First-principles data

ordered SrAu2Sn0.5Ge1.5 [P-4m2, #115] by r2SCAN → volume-normalised absorption cross-section of a small spherical particle in water over 400–700 nm 22 μm²/μm³, volume-normalised absorption cross-section of a small spherical particle in water over 700–1350 nm 6.6 μm²/μm³
YTaN2 [P63/mmc] by r2SCAN → electric field gradient (EFG) Vzz at nitrogen nuclei -1.37 ×10²¹ V/m², quadrupole asymmetry parameter for nitrogen 0.00, magnitude of e²qQ/h at the N site 0.679 MHz, maximum nitrogen nuclear quadrupole resonance (NQR) frequency 0.509 MHz